ZnN4H8Cl2 [C2/m] by r2SCAN+rVV10 -> mean electron effective mass 0.67 m_e
orthorhombic SrAl₃CmO₇ [#35] by DFT (r2SCAN) -> mean electron effective mass 0.48 m_e
monoclinic C₁₈H₆Mn₃O₁₂ [#14] by r2SCAN+rVV10 -> mean electron effective mass 7.70 m_e
monoclinic LaLu₃S₆ [#11] by DFT (r2SCAN) -> mean electron effective mass 0.68 m_e
monoclinic Rb₃CeU₂Se₆ [#12] by r2SCAN+rVV10 -> mean electron effective mass 0.50 m_e
hexagonal Li₈TiO₆ [#185] by DFT (r2SCAN) -> mean electron effective mass 13.00 m_e
monoclinic Cs₃Rb₂AtO₆ [#12] by DFT (r2SCAN) -> mean electron effective mass 0.79 m_e
triclinic C₁₄H₁₁ClF₃N [#2] by r2SCAN+rVV10 -> mean electron effective mass 5.50 m_e
alpha-manganese(II) telluride [#194] by r2SCAN+rVV10 -> mean electron effective mass 0.80 m_e
tetragonal Hg₂GeSiP₄ [#82] by DFT (r2SCAN) -> mean electron effective mass 0.12 m_e
orthorhombic K₂SiN₂ [#72] by DFT (r2SCAN) -> mean electron effective mass 0.42 m_e
tetragonal LuCmV₂O₈ [#119] by DFT (r2SCAN) -> mean electron effective mass 1.10 m_e
CsLuP2O7 [P21/c] by DFT (r2SCAN) -> mean electron effective mass 0.50 m_e
cubic Na₆CdBr₂Cl₆ [#225] by r2SCAN+rVV10 -> mean electron effective mass 0.50 m_e
rhombohedral RaAm(CO₃)₂F [#166] by DFT (r2SCAN) -> mean electron effective mass 19.00 m_e
orthorhombic RbCu₂VS₄ [#40] by DFT (r2SCAN) -> mean electron effective mass 4.80 m_e
TlNiSO4 [P21/m] by r2SCAN+U -> mean electron effective mass 0.70 m_e
monoclinic C₈H₁₀ [#14] by r2SCAN+rVV10 -> mean electron effective mass 2.00 m_e
rhombohedral CaSn(SO₄)₃ [#161] by DFT (r2SCAN) -> mean electron effective mass 0.47 m_e
monoclinic C₂H₈Cl₃MnN [#14] by r2SCAN+rVV10 -> mean electron effective mass 46.00 m_e
cubic NaCu₃ZrTe₄ [#215] by r2SCAN+rVV10 -> mean electron effective mass 1.10 m_e
orthorhombic Pr₃NS₃ [#62] by DFT (r2SCAN) -> mean electron effective mass 0.56 m_e
rhombohedral Cs₂CdU₃S₈ [#160] by r2SCAN+rVV10 -> mean electron effective mass 2.80 m_e
Na6CaO4 [P63mc] by DFT (r2SCAN) -> mean electron effective mass 0.43 m_e